Calculated properties

cubic CuGa₅S₈ in F-43m, cubic, P at the S position by a hydrogen-like model (on r2SCAN's band mass) (remark: a hydrogen-like estimate) → EA − EV of the dopant 0.06 eV, energy separation between the deepest defect level and the nearest band edge 0.06 eV